First-principles data

| Formula | Symmetry | Functional | Cell volume per atom [Å³ per atom] |
|---|---|---|---|
| orthorhombic Ba2PtGe3 | Fmmm, orthorhombic | r2SCAN | 27.2 |